Computed values

ordered Cd$_{0.75}$Hg$_{0.25}$S (Cm, monoclinic) by GGA-PBEsol => mean bond length between the S site and its 4 nearest neighbours 2.528 Å